First-principles data

With DFT (PBEsol), we obtain for PbSi2 (P3m1) a mean density of states in a window of roughly ±0.4 eV centred on E_F of 0.160 states/eV per atom. Calculations on neutral antisite silver on the indium sublattice in InAg6Sb (Pmm2) (32-site supercell) with OFR2 yield a mean density of states in a window of roughly ±0.4 eV centred on E_F of 0.284 states/eV per atom. Calculations on CuAu2Y3Mg3 (P31m) with SOGGA11 yield a mean density of states in a window of roughly ±0.4 eV centred on E_F of 0.798 states/eV per atom. Calculations on a neutral aluminum vacancy defect (site 1 of 5) in Al5InP4Sb2 (P3m1) (48-site supercell) with HISS yield a mean density of states in a window of roughly ±0.4 eV centred on E_F of 0.161 states/eV per atom. Calculations on a neutral yttrium vacancy defect in GaIr4Y2Ge3 (P-4m2) (30-site supercell) with DFT (r2SCAN) yield a mean density of states in a window of roughly ±0.4 eV centred on E_F of 0.430 states/eV per atom. With DFT (r2SCAN), we obtain for a substitutional zinc impurity at the silicon site in Ni2MoSi2 (P4/mbm) (1 out of 12) a mean density of states in a window of roughly ±0.4 eV centred on E_F of 0.431 states/eV per atom. With r2SCAN+rVV10, we obtain for a neutral native palladium interstitial in MoZrPdSe6 (Cm) (27-site supercell) a mean density of states in a window of roughly ±0.4 eV centred on E_F of 0.319 states/eV per atom. Calculations on Nb5Ta5C2N3 (P3m1) with r2SCAN+SOC yield a mean density of states in a window of roughly ±0.4 eV centred on E_F of 0.390 states/eV per atom. Calculations on a substitutional magnesium impurity at the gallium site (site 1 of 3) in Al5Ga3N7As (Cm) (1 out of 6) with DFT (r2SCAN) yield a mean density of states in a window of roughly ±0.4 eV centred on E_F of 0.023 states/eV per atom. Calculations on Cd substituting for In in Mg2Ni3In3 (P63/mcm) (1 in 12) with BLYP yield a mean density of states in a window of roughly ±0.4 eV centred on E_F of 0.413 states/eV per atom. Calculations on Ni substituting for Zn in Mg3Sc2Au2Zn (P-4m2) (1 in 4) with rVV10 yield a mean density of states in a window of roughly ±0.4 eV centred on E_F of 0.544 states/eV per atom. With DFT (LDA), we obtain for a substitutional gallium impurity at the silicon site in TiZr4ScSi4 (P4/m) (1 out of 16) a mean density of states in a window of roughly ±0.4 eV centred on E_F of 0.857 states/eV per atom. With DFT (PBEsol), we obtain for neutral antisite germanium on the indium sublattice in InZr4GeN2 (P-6m2) (32-site supercell) a mean density of states in a window of roughly ±0.4 eV centred on E_F of 0.438 states/eV per atom. With DFT (r2SCAN), we obtain for a neutral hydrogen interstitial defect in Pd9MnCa2 (P4/mmm) (24-site supercell) a mean density of states in a window of roughly ±0.4 eV centred on E_F of 0.653 states/eV per atom, a spin polarization near E_F of -9.86 %, a total spin moment per cell of 10.12 μ_B and a highest spin moment of any atom of 4.271 μ_B. Calculations on AlCu3Pt4 (C2/m) with optPBE-vdW yield a mean density of states in a window of roughly ±0.4 eV centred on E_F of 0.433 states/eV per atom. Calculations on Ag substituting for Au in La2Au (Pnma) (1 in 8) with hybrid DFT (HSE06) yield a mean density of states in a window of roughly ±0.4 eV centred on E_F of 0.748 states/eV per atom. Calculations on Cd substituting for Ga in CuGaGe (F-43m) (1 in 8) with LDA+SOC yield a mean density of states in a window of roughly ±0.4 eV centred on E_F of 0.352 states/eV per atom. Calculations on Cu4PtTa (F-43m) with r2SCAN-L (remark: doubtful: the average over energy may be far from the value at the Fermi level itself, and can even change the other way) yield a mean density of states in a window of roughly ±0.4 eV centred on E_F of 0.435 states/eV per atom. Calculations on a substitutional hafnium impurity at the titanium site in gamma′-Co3Ti (1 out of 8) with DFT (r2SCAN) (remark: doubtful) yield a mean density of states in a window of roughly ±0.4 eV centred on E_F of 0.752 states/eV per atom, a spin polarization near E_F of -87.48 %, a total spin moment per cell of 23.1 μ_B and a highest spin moment of any atom of 1.359 μ_B. Calculations on Pd7CaTa8 (Cm) (intermediate pair) with hybrid DFT (HSE06) yield a mean density of states in a window of roughly ±0.4 eV centred on E_F of 0.565 states/eV per atom. Calculations on a neutral cobalt vacancy defect in Zn4CoZr (Pmma) (24-site supercell) with DFT (LDA) yield a mean density of states in a window of roughly ±0.4 eV centred on E_F of 0.556 states/eV per atom. Calculations on Cu4Mg4ScCa (P-1) with DFT (PBEsol) yield a mean density of states in a window of roughly ±0.4 eV centred on E_F of 0.558 states/eV per atom and a highest phonon frequency at q = 0 for the cell used in the calculation of 276.6 cm^-1. Calculations on a substitutional lead impurity at the tantalum site (site 1 of 2) in WTa2TiN4 (P3m1) (1 out of 8) with HISS yield a mean density of states in a window of roughly ±0.4 eV centred on E_F of 0.148 states/eV per atom. Calculations on neutral antisite vanadium on the tantalum sublattice (site 1 of 2) in NbTa4VC6 (P-3m1) (48-site supercell) with hybrid DFT (HSE06) yield a mean density of states in a window of roughly ±0.4 eV centred on E_F of 0.273 states/eV per atom.